First-principles data

HSE run on Pd3NiZn2 (Cmmm), (010) surface, 6.3 Å film finished: density of states within about 0.2 eV of the Fermi level = 0.240 states/eV per atom, spin polarisation near the Fermi level = 2.38 %, largest spin moment on one atom = 1.051 μB